DFT results

| Crystal | Symmetry | Case | experiment | Theory | Remark | Result |
|---|---|---|---|---|---|---|
| As2 F13 Mn2 Rb3 | C2/m | - | - | r²SCAN+U | - | formation energy per atom -2.73 eV per atom |
| As1 Ga1 O3 | R3m | - | - | r²SCAN+D4 | - | crystallographic density Dx 5.20 g/cm³; ΔE vs. competing phases 84 meV/atom |
| lithium iron dioxide (LiFeO₂) | P4₁2₁2 | - | LiFeO2 (cubic, Fm-3m): density 4.368 g/cm³ (single crystal) | DFT-PBE | - | crystallographic density Dx 3.37 g/cm³; ΔE vs. competing phases 9 meV/atom; atomization energy per atom 4.85 eV per atom |
| K₂UCmO₆ | I4/mmm | - | - | r²SCAN+U | the magnetic order is undecided | maximum magnetic moment on an individual atom 5.43 μB; volume magnetization μ0M 0.00 T; energy of the lowest non-ferromagnetic order relative to the ferromagnetic state 0.0 meV per magnetic atom |
| K1 O4 Os1 | I4₁/a | - | - | r²SCAN+rVV10 | - | maximum magnetic moment on an individual atom 0.29 μB; volume magnetization μ0M 0.00 T; energy of the lowest non-ferromagnetic order relative to the ferromagnetic state -15 meV per magnetic atom |
| Cs1 F2 Li1 | Fd-3m | - | - | DFT-HSE06 | - | calculated band gap 7.80 eV |
| O4 V1 W1 | P-1 | - | - | r²SCAN+U | - | formation energy per atom -2.30 eV per atom |
| Ca5La2C | R-3m | - | - | DFT-PBE | - | crystallographic density Dx 2.80 g/cm³; ΔE vs. competing phases 16 meV/atom; atomization energy per atom 3.26 eV per atom; DOS at the Fermi level 1.23 per eV per atom |
| Ag1 F7 Tc1 | P-1 | - | - | r²SCAN+rVV10 | - | magnetic moment per atom 0.33 μB per atom |
| Cs2KAuO2 | P42/mnm | - | - | r²SCAN+rVV10 | - | magnetic moment per atom 0.00 μB per atom |
| Sc1 Si3 Zr2 | Cmcm | - | - | DFT-PBE | - | incompressibility 128 GPa |
| Co1 K2 O2 | P2₁/c | - | - | DFT-r2SCAN | - | volume 18.8 Å3/atom |
| Au1 Cs1 Mg1 Se2 | Cmme | - | - | HSEsol | - | calculated lowest direct bandgap 2.90 eV; crystallographic density Dx 5.84 g/cm³; ΔE vs. competing phases -18 meV/atom |
| caustic soda (NaOH) | Amm2 | - | NaOH (Cmcm): density 2.03 g/cm³ | r²SCAN+D3 | - | crystallographic density Dx 2.39 g/cm³; ΔE vs. competing phases 40 meV/atom |
| K5V10O4F17 | Cmm2 | transition: Néel | - | r²SCAN+U linear response | - | Weiss constant θ from linear-response Jij -745 K |
| Cs1 K1 S3 | Cmc2₁ | - | - | r²SCAN+rVV10 | - | crystallographic density Dx 2.99 g/cm³; ΔE vs. competing phases -2 meV/atom; atomization energy per atom 3.18 eV per atom |